The (001) surface of rock-salt ZnO (Fm-3m) (6.4 Å film) was studied in rSCAN, where its E_vac − E_CBM equals 4.02 eV. When ZnO (P63mc) is measured, the electron affinity is 4.3 eV (n-type).
A sheet of SnPtS4 (P2/m) (2 layers) was studied in PBE+D3(BJ), where its E_vac − E_CBM equals 4.83 eV.
Within r²SCAN+rVV10, a free-standing 2D crystal of MgSn5O6 (Pmm2) (2L) (remark: doubtful) is found to have an E_vac − E_CBM of 3.73 eV.
In4GaSb5(100) surface (I-4m2) (9.3-Å-thick slab) was studied in optB88-vdW, where its E_vac − E_CBM equals 4.21 eV.
Within GGA-PBEsol, the (010) surface of GeCSi6 (Cm) (3.7 Å film) is found to have an E_vac − E_CBM of 4.41 eV.
Within rev-vdW-DF2, a sheet of SnGeSeTe (P21/m) (4 layers) is found to have an E_vac − E_CBM of 4.21 eV.
Within LDA, a free-standing 2D crystal of W2Se3Te (Pmc2_1) (2L) (remark: doubtful) is found to have an E_vac − E_CBM of 4.42 eV.
Within vdW-DF-C09, a free-standing 2D crystal of LiSbSe2 (biaxial strain ε∥ = +1%) is found to have an E_vac − E_CBM of 4.65 eV.
Within GGA-PBE, GaAlP2(11-20) surface (R3m) (7.8-Å-thick slab) is found to have an E_vac − E_CBM of 4.22 eV.
The (11-20) surface of SiGe (P3m1) (6.0 Å film, hydrogen-capped) was studied in GGA-PBE, where its E_vac − E_CBM equals 3.29 eV.
Within r²SCAN+rVV10, a free-standing 2D crystal of BiSb5Se2Te7 (Cm) (layer number N = 1) (remark: doubtful) is found to have an E_vac − E_CBM of 4.48 eV.
LiBiO3(11-20) surface (R-3c) (10.8-Å-thick slab) was studied in HSE06@PBE, where its E_vac − E_CBM equals 7.46 eV.